formula & symmetry & system & theory & calculated energy band gap [eV] & experiment \\
\hline
IrRh$_{3}$ & P$\bar{6}$m2 & - & HSE03 & 0.00 & - \\
zincblende SiGe & F$\bar{4}$3m & +3.6% [001] uniaxial strain & MS2 & 0.73 & Si0.5Ge0.5 (alloy, amorphous): optical gap 1.45 eV (film, hydrogenated a-Si,Ge:H, about 50 at.% Ge, glow discharge, Tauc plot) \\